According to PBE0-D3(BJ)/SMD//B3LYP-D4, the aqueous cleavage of the Ge-H bond of Ge(SiH3)2F-H (a cluster model of SiGe) by HF2⁻ (3 further explicit waters, etchant at 1 mol/L, direct path with no adduct) (remark: this method missed its lab check; ωB97M-V's barriers for Ge and SiGe are far above those from measured etch rates) has a Gibbs energy of activation at 25 °C taken as the largest increase from the reactants or any preceding minimum of 120.7 kJ/mol and a per-bond log10 TST rate (rate in s⁻¹) for 1 M etchant at T = 25 °C of -8.4.

At the r²SCAN-D4/SMD//B3LYP-D4 level, Si-N bond breaking by F⁻(aq) in SiCN modeled as a Si(NH₂)₃-N(CH₃)₂ cluster (explicit solvation by 3 further H2O, 1 mol dm⁻³ etchant, by an associative mechanism) (remark: this method missed its lab check; ωB97M-V's Si-N barriers are far below those from measured etch rates) shows a Gibbs energy of activation at 25 °C taken as the largest increase from the reactants or any preceding minimum of 64.7 kJ/mol and a per-bond log10 TST rate (rate in s⁻¹) for 1 M etchant at T = 25 °C of 1.5.

At the ωB97M-V/C-PCM//B3LYP-D4 level, H₂O₂-mediated cleavage of the Ta–N bond in aqueous solution (O–O bond preserved, oxidised tantalum nitride surface modelled as a TaO(OH)₂-NHTaO(OH)₂ cluster) (3 additional explicit H₂O, etchant at 1 mol L⁻¹, path starting with binding of the new group at the metal center) (remark: this method missed its lab check; rough, as its top isn't a saddle; the metal has fewer neighbors than in many solids, so may react far more easily than its film; the metal may hold too few waters; ωB97M-V's barriers on metals are below measured ones; forms with a further bridge, which can be much lower, were left out) shows a Gibbs energy of activation at 25 °C taken as the largest increase from the reactants or any preceding minimum of 32.5 kJ/mol and a per-bond log10 TST rate (rate in s⁻¹) for 1 M etchant at T = 25 °C of 7.1.

At the ωB97M-V/C-PCM//B3LYP-D4 level, the aqueous cleavage of the Si-N bond of Si(OH)2-NH in the ring Si(OH)2NH(SiH2NH)2 (a cluster model of silicon nitride) by acid hydrolysis with H3O⁺ (3 further explicit waters, etchant at 1 mol/L, an alternative to the lowest path found, associative path) (remark: this method missed its lab check; ωB97M-V's Si-N barriers are far below those from measured etch rates) shows a Gibbs energy of activation at 25 °C taken as the largest increase from the reactants or any preceding minimum of 50.2 kJ/mol.